First-principles data

Q: What does DFT-LDA give for rutile TiO2 with 1 Ge for Ti in 8 formula units ((110) film at +2% biaxial strain, space group Cm, the ideal rutile cell's axes a ≤ b, single domain at 0 K and fixed strain) (remark: the same calculation in r2SCAN+rVV10 missed its lab check; functionals disagree on whether it's polar; for one orientation of the dopants; the soft mode is very sensitive to the pseudopotentials; the cell is polar, so this may be a frozen ferroelectric's response; undoped rutile TiO2 comes out much too soft)?
A: The isotropic average of the static dielectric tensor is 315, the static out-of-plane permittivity is 151, the ε_a(0) is 232, the static relative permittivity along the b axis is 232 and the static permittivity parallel to the c axis is 479.